Compound  Space group  Theory  Result
Y2PdCu2  C2/m  r2SCAN  volume per atom 20 A^3/atom
hexagonal La₂ScZn₃  #194  r2SCAN  enthalpy of formation -0.3 eV per atom
hexagonal Sc₄InSiC₂  #187  r2SCAN  mean Bader atomic volume of scandium 10.8 Å^3; mean Bader atomic volume of indium 33.5 Å^3; mean Bader atomic volume of silicon 27.9 Å^3; mean Bader atomic volume of carbon 17.6 Å^3
monoclinic Sc₂Ni₂Ga₃  #12  r2SCAN  3d-projected electron count per Sc site in the occupied bands 1.8; occupied Sc 3d band center relative to the Fermi level -1.91 eV; 3d-projected electron count per Ni site in the occupied bands 8.8; occupied Ni 3d band center relative to the Fermi level -2.19 eV; 4s-projected electron count per Ga site in the occupied bands 1.1; occupied Ga 4s band center relative to the Fermi level -7.01 eV
Ba2AuZn  Amm2  r2SCAN  ε_2 at 0.5 eV excluding the intraband (Drude) term 70; ε_2 at 0.75 eV excluding the intraband (Drude) term 48; ε_2 at 1 eV excluding the intraband (Drude) term 26; ε_2 at 1.25 eV excluding the intraband (Drude) term 23; ε_2 at 1.5 eV excluding the intraband (Drude) term 17; ε_2 at 2 eV excluding the intraband (Drude) term 7.3
La3Ru2Sn3  C2/m  r2SCAN  mean Bader effective charge Q_B of La 1.31 e; mean Bader effective charge Q_B of Ru -1.04 e; mean Bader effective charge Q_B of Sn -0.62 e
Cs2LiCuCl4  Fddd  r2SCAN + spin-orbit coupling  bandgap (r2SCAN, SOC included) 3.16 eV
Y5GeSe4  Immm  r2SCAN  Drude plasma energy ħΩ_p 4.36 eV; rms electron group velocity at E_F 6.96 ×10⁵ m/s; ρλ 18.7 ×10⁻¹⁶ Ω m²; minimum unscreened plasma frequency 3.86 eV; maximum plasma frequency 5.12 eV; ρλ product along the best axis 14.5 ×10⁻¹⁶ Ω m²
Rh2In5  C2/m  r2SCAN  small-sphere absorption in water over the 400–700 nm range 14 μm²/μm³; small-sphere absorption in water over the 700–1350 nm range 4.5 μm²/μm³
CaY2Zr3N6  C2/m  r2SCAN  unscreened free-carrier plasma energy ħω_p 5.08 eV; minimum Drude plasma frequency over polarization directions 4.92 eV; lowest plasmon energy ħω_pl 1.96 eV; optical transparency window width ΔE above the plasmon 0.74 eV; LSPR quality factor −ε′/ε″ (λ = 633 nm) 0.06; solar absorptivity of the opaque material 45 %
monoclinic C₆H₆ClN₅  #4  HSE06  computed direct band gap 3.94 eV; computed band gap with SOC 3.92 eV
monoclinic Cu₃(SeO₃)₂Cl₂  #12  r2SCAN+rVV10  C11 70.6 GPa; C12 21.5 GPa; C13 21.7 GPa; C22 210 GPa; C23 12.1 GPa; C33 33.8 GPa
monoclinic CuAu₂ZnGa  #11  r2SCAN  3d-projected electron count per Cu site in the occupied bands 9.8; occupied Cu 3d band center relative to the Fermi level -3.04 eV; 5d-projected electron count per Au site in the occupied bands 9.7; occupied Au 5d band center relative to the Fermi level -5.44 eV; 3d-projected electron count per Zn site in the occupied bands 10; occupied Zn 3d band center relative to the Fermi level -8.01 eV
trigonal Pd₂AuSn₂  #156  r2SCAN  computed electronic band gap 0.0 eV
tetragonal GdBiOSe₂  #129  r2SCAN+rVV10  size of the spin moment per gadolinium atom with spin-orbit interaction included 6.83 μB
monoclinic Li₂NdPmSe₄  #10  r2SCAN shifted to the HSE06 gap  refractive index at 589 nm normal to the bc plane 2.62; refractive index along the b axis at 589 nm 2.76; refractive index n in the crystallographic c direction at λ = 589 nm 2.76
orthorhombic C₁₆H₁₆O₇  #43  r2SCAN+rVV10 shifted to the HSE06 gap  static index of refraction (electronic only) 1.63; high-frequency relative permittivity 2.66; index of refraction n for 589 nm light 1.65; long-wavelength birefringence 0.075; birefringence (λ = 589 nm) 0.084; ν_d 54
tetragonal Hf₃Mn₂Ni  #123  r2SCAN  reflectance (λ = 450 nm) 51 %; reflectance (λ = 550 nm) 47 %; reflectance (λ = 633 nm) 50 %; reflectance (λ = 650 nm) 52 %
NaSi3BO8  P-1  r2SCAN  Pugh's ratio B/G 1.51; speed of longitudinal sound waves 7.20 km/s; S-wave velocity V_S 4.27 km/s; Debye-averaged speed of sound 4.72 km/s; Debye temperature 627 K; κ_L,min 1.7 W m-1 K-1
ScPd12Sn3  P4/mmm  r2SCAN  maximum ρλ over the transport axes 65.3 ×10⁻¹⁶ Ω m²
monoclinic MgCrSi₂O₆  #15  r2SCAN+U shifted to the HSE06 gap  RI at 589 nm (vibration direction 25° from a) 1.67; refractive index along the b axis at 589 nm 1.67; principal refractive index at 589 nm (axis inclined 46° to c) 1.72
trigonal Rb₂CeAs₂O₆  #164  HSE06  computed direct band gap 2.86 eV; computed band gap with SOC 2.78 eV
monoclinic Sr₃Pa₂MgP₆  #12  r2SCAN+rVV10  electron effective mass 0.74 m_e
TiFeIrSn  F-43m  r2SCAN  CIELAB lightness 74; color coordinate a* 4; CIELAB b* -2; metric chroma C*_ab 4
RbYHgCl6  P-31c  r2SCAN+rVV10  V_zz(Cl) 6.21 ×10²¹ V/m²; (V_xx − V_yy)/V_zz at the Cl site 0.93; absolute value of eQV_zz/h at the chlorine nucleus 12.3 MHz; highest-frequency Cl NQR line 6.96 MHz
monoclinic MgPd₃As₂  #12  r2SCAN  mean Bader atomic volume of magnesium 6.9 Å^3; mean Bader atomic volume of palladium 18.8 Å^3; mean Bader atomic volume of arsenic 19.8 Å^3
cubic Ba₂RhPdZn₆  #225  r2SCAN  CIELAB lightness 69; color coordinate a* -1; CIELAB b* -14; metric chroma C*_ab 14
tetragonal In₄Ga₅  #139  r2SCAN  density of electronic states at ε_F 0.35 per eV per atom
orthorhombic Ag₃In  #59  r2SCAN  CIELAB lightness 85; color coordinate a* 15; CIELAB b* 5; metric chroma C*_ab 16
triclinic C₁₇H₁₅NO₄  #1  r2SCAN+rVV10  C45 -0.4 GPa; C46 3.0 GPa; C56 0.5 GPa
monoclinic SnP₄O₁₂  #15  r2SCAN shifted to the HSE06 gap  static index of refraction (electronic only) 1.59; high-frequency relative permittivity 2.54; index of refraction n for 589 nm light 1.60; long-wavelength birefringence 0.022; birefringence (λ = 589 nm) 0.022; ν_d 75
trigonal Sr₃Ni₂Cu₂Sb₄  #164  r2SCAN+rVV10  small-sphere absorption in water over the 400–700 nm range 14 μm²/μm³; small-sphere absorption in water over the 700–1350 nm range 10 μm²/μm³